Calculated properties

According to hybrid DFT (HSE06), nitrogen substituting for oxygen near the interface of amorphous SiO2 on amorphous InGaZnO4 (site in the amorphous InGaZnO4 film, 6.5 Å off interface 1, bonds to 1 gallium, 1 indium and 1 zinc) (remark: one site in one model; a metastable level; the glass itself may hold the carrier; includes a wider rearrangement of the stack; its depth differs with its charge; this method missed its lab check) has a trap energy ET − EV for the +2/+1 transition, with respect to the a-InGaZnO4 valence band of 2.46 eV, a (+2/+1) charge transition level below the CBM of amorphous InGaZnO4 of 0.16 eV, a trap energy ET − EV for the +2/+1 transition, with respect to the a-SiO2 valence band of 2.82 eV, a (+2/+1) charge transition level below the CBM of amorphous SiO2 of 4.66 eV, a trap energy ET − EV for the +1/0 transition, with respect to the a-InGaZnO4 valence band of 2.07 eV and a (+1/0) charge transition level below the CBM of amorphous InGaZnO4 of 0.55 eV.